DFT results

[r2SCAN] amorphous indium zinc oxide with an atomic In:Zn ratio of 1:3, Zn atom (bonded to 4 O; 3.90 Å from the defect) (the lower in shift of 2 such) at an O vacancy holding one H (charge -1; as H on metal; the missing O was bonded to 1 In and 3 Zn; nearest metals Zn at 1.5 Å, Zn at 2.0 Å, Zn at 2.1 Å, In at 2.1 Å and In at 3.5 Å) (remark: not checked against measurements; a learned potential made the glass; it may ionize in a larger cell; metals trap two of the electrons, and in HSE06 such forms are almost never as stable as charge +1; without the cell's charged background, about 0.2 eV higher per unit of positive charge; with the core hole its sign may differ): initial-state Zn 1s core-level shift (CLS) from the mean Zn binding energy in the defect-free film = -0.26 eV, initial-state Zn 1s core-level binding energy shift relative to the same atom in the defect-free structure = -0.06 eV
[r2SCAN] a-InGaZnO4 at a low density of 5.53 g/cm³, Zn atom (bonded to 4 O; 3.73 Å from the defect) at an O vacancy (charge +2; the missing O was bonded to 2 In and 1 Ga; nearest metals In at 2.2 Å, Ga at 2.3 Å, In at 2.4 Å, In at 3.3 Å and Ga at 3.6 Å) (remark: not checked against measurements; a learned potential made the glass; without the cell's charged background, about 0.2 eV higher per unit of positive charge; with the core hole its sign may differ): initial-state Zn 1s core-level shift (CLS) from the mean Zn binding energy in the defect-free film = 0.23 eV, initial-state Zn 1s core-level binding energy shift relative to the same atom in the defect-free structure = 0.44 eV
[r2SCAN] amorphous In-Ga-Zn-O (In:Ga:Zn = 5:1:6), Zn atom (bonded to 4 O; 2.60 Å from the defect) at interstitial H (charge -1; as a hydroxyl; nearest metals Zn at 2.4 Å, Ga at 2.5 Å, Zn at 2.6 Å, In at 2.8 Å and In at 3.0 Å) (remark: not checked against measurements; a learned potential made the glass; it may ionize in a larger cell; metals trap two of the electrons, and in HSE06 such forms are almost never as stable as charge +1; without the cell's charged background, about 0.2 eV higher per unit of positive charge; with the core hole its sign may differ): initial-state Zn 1s core-level shift (CLS) from the mean Zn binding energy in the defect-free film = -0.01 eV, initial-state Zn 1s core-level binding energy shift relative to the same atom in the defect-free structure = 0.13 eV
[r2SCAN] amorphous In-Ga-Zn-O (In:Ga:Zn = 4:2:3), Zn atom (bonded to 4 O; 3.42 Å from the defect) at interstitial H (charge -1; as H on metal; nearest metals In at 1.8 Å, Zn at 2.3 Å, In at 2.8 Å, Zn at 3.0 Å and Zn at 3.1 Å) (remark: not checked against measurements; a learned potential made the glass; usually not the lowest form at this charge; without the cell's charged background, about 0.2 eV higher per unit of positive charge; with the core hole its sign may differ): initial-state Zn 1s core-level shift (CLS) from the mean Zn binding energy in the defect-free film = -0.22 eV, initial-state Zn 1s core-level binding energy shift relative to the same atom in the defect-free structure = -0.04 eV
[r2SCAN] amorphous In-Ga-Zn-O (In:Ga:Zn = 1:1:2), Zn atom (neighbours O at 1.95, 1.98 and 2.07 Å; H at 1.58 Å; nearest metal Zn at 2.81 Å; 1.58 Å from the defect) at an O vacancy holding one H (charge -1; as H on metal; the missing O was bonded to 1 In and 2 Zn; nearest metals Zn at 1.6 Å, Zn at 1.9 Å, In at 2.0 Å, Zn at 3.0 Å and Zn at 3.1 Å) (remark: not checked against measurements; a learned potential made the glass; it may ionize in a larger cell; metals trap two of the electrons, and in HSE06 such forms are almost never as stable as charge +1; without the cell's charged background, about 0.2 eV higher per unit of positive charge; with the core hole its sign may differ): initial-state Zn 1s core-level shift (CLS) from the mean Zn binding energy in the defect-free film = 0.60 eV, initial-state Zn 1s core-level binding energy shift relative to the same atom in the defect-free structure = 0.38 eV
[r2SCAN] amorphous In-Ga-Zn-O (In:Ga:Zn = 3:1:2), Zn atom (neighbours O at 1.91, 2.01 and 2.05 Å; H at 1.67 Å; nearest metal Zn at 2.66 Å; 1.67 Å from the defect) at an O vacancy holding one H (charge -1; as H on metal; the missing O was bonded to 2 In and 2 Zn; nearest metals In at 1.3 Å, In at 1.7 Å, In at 2.8 Å, Zn at 3.8 Å and Ga at 3.8 Å) (remark: not checked against measurements; a learned potential made the glass; metals trap two of the electrons, and in HSE06 such forms are almost never as stable as charge +1; without the cell's charged background, about 0.2 eV higher per unit of positive charge; with the core hole its sign may differ): initial-state Zn 1s core-level shift (CLS) from the mean Zn binding energy in the defect-free film = 0.54 eV, initial-state Zn 1s core-level binding energy shift relative to the same atom in the defect-free structure = 0.42 eV
[r2SCAN] amorphous In-Ga-Zn-O (In:Ga:Zn = 1:3:6), Zn atom (bonded to 5 O; 3.71 Å from the defect) at an O vacancy holding one H (charge -1; as H on metal; the missing O was bonded to 1 Ga and 2 Zn; nearest metals Ga at 1.5 Å, Zn at 1.7 Å, Zn at 1.8 Å, Zn at 2.7 Å and Ga at 3.3 Å) (remark: not checked against measurements; a learned potential made the glass; metals trap two of the electrons, and in HSE06 such forms are almost never as stable as charge +1; without the cell's charged background, about 0.2 eV higher per unit of positive charge; with the core hole its sign may differ): initial-state Zn 1s core-level shift (CLS) from the mean Zn binding energy in the defect-free film = -0.28 eV, initial-state Zn 1s core-level binding energy shift relative to the same atom in the defect-free structure = 0.01 eV
[r2SCAN] amorphous In-Ga-Zn-O (In:Ga:Zn = 2:1:1), Zn atom (bonded to 4 O; 2.56 Å from the defect) at interstitial H (charge -1; as a hydroxyl; nearest metals Zn at 2.5 Å, Zn at 2.6 Å, In at 2.6 Å, In at 2.8 Å and Ga at 2.8 Å) (remark: not checked against measurements; a learned potential made the glass; metals trap two of the electrons, and in HSE06 such forms are almost never as stable as charge +1; includes a lasting rearrangement of the glass; without the cell's charged background, about 0.2 eV higher per unit of positive charge; with the core hole its sign may differ): initial-state Zn 1s core-level shift (CLS) from the mean Zn binding energy in the defect-free film = -0.33 eV, initial-state Zn 1s core-level binding energy shift relative to the same atom in the defect-free structure = -0.59 eV
[r2SCAN] amorphous In-Ga-Zn-O (In:Ga:Zn = 5:1:3), Zn atom (bonded to 3 O and 1 H; to 4 O without the defect; 1.66 Å from the defect) at interstitial H (charge -1; as H on metal; nearest metals Zn at 1.6 Å, Zn at 1.7 Å, Zn at 2.9 Å, In at 2.9 Å and Ga at 3.0 Å) (remark: not checked against measurements; a learned potential made the glass; usually not the lowest form at this charge; without the cell's charged background, about 0.2 eV higher per unit of positive charge; with the core hole its sign may differ): initial-state Zn 1s core-level shift (CLS) from the mean Zn binding energy in the defect-free film = 0.32 eV, initial-state Zn 1s core-level binding energy shift relative to the same atom in the defect-free structure = -0.33 eV
[r2SCAN] amorphous Ga-Zn oxide (Ga:Zn = 1:5), Zn atom (with a share of the trapped electrons; neighbours O at 1.99, 2.00 and 2.12 Å; nearest metal Zn at 2.46 Å; 1.77 Å from the defect) at an O vacancy holding one H (charge -1; as H on metal; the missing O was bonded to 4 Zn; nearest metals Zn at 1.4 Å, Zn at 1.6 Å, Zn at 1.8 Å, Zn at 2.2 Å and Zn at 3.6 Å) (remark: not checked against measurements; a learned potential made the glass; metals trap two of the electrons, and in HSE06 such forms are almost never as stable as charge +1; without the cell's charged background, about 0.2 eV higher per unit of positive charge; with the core hole its sign may differ): initial-state Zn 1s core-level shift (CLS) from the mean Zn binding energy in the defect-free film = 0.86 eV, initial-state Zn 1s core-level binding energy shift relative to the same atom in the defect-free structure = 0.60 eV
[r2SCAN] amorphous gallium zinc oxide with an atomic Ga:Zn ratio of 1:2, Zn atom (neighbours O at 1.85, 1.94 and 2.09 Å; H at 1.83 Å; nearest metal Zn at 2.69 Å; 1.83 Å from the defect) at an O vacancy holding two H (charge +2; as one H on metal and a hydroxyl; the missing O was bonded to 1 Ga and 3 Zn; nearest metals Ga at 1.9 Å, Zn at 1.9 Å, Zn at 2.1 Å, Zn at 2.8 Å and Zn at 3.3 Å) (remark: not checked against measurements; a learned potential made the glass; without the cell's charged background, about 0.2 eV higher per unit of positive charge; with the core hole its sign may differ): initial-state Zn 1s core-level shift (CLS) from the mean Zn binding energy in the defect-free film = 0.85 eV, initial-state Zn 1s core-level binding energy shift relative to the same atom in the defect-free structure = 0.62 eV
[r2SCAN] amorphous In-Ga-Zn-O (In:Ga:Zn = 1:1:4), Zn atom (bonded to 5 O; 2.99 Å from the defect) at interstitial H (charge -1; as a hydroxyl; nearest metals Zn at 2.5 Å, In at 2.5 Å, Zn at 2.6 Å, Zn at 2.6 Å and In at 2.7 Å) (remark: not checked against measurements; a learned potential made the glass; it may ionize in a larger cell; metals trap two of the electrons, and in HSE06 such forms are almost never as stable as charge +1; includes a lasting rearrangement of the glass; without the cell's charged background, about 0.2 eV higher per unit of positive charge; with the core hole its sign may differ): initial-state Zn 1s core-level shift (CLS) from the mean Zn binding energy in the defect-free film = 0.03 eV, initial-state Zn 1s core-level binding energy shift relative to the same atom in the defect-free structure = 0.15 eV